## (HF)3(NF3) in R3, No. 146, element: N, hole: whole
r²SCAN, with a whole hole results
first inflection of the N K edge with a whole hole: 405.5 eV
first peak of the N K edge with a whole hole: 405.9 eV
cross-section at the first peak of the N K edge with a whole hole: 27.597 Mb
tallest peak of the N K edge with a whole hole: 405.9 eV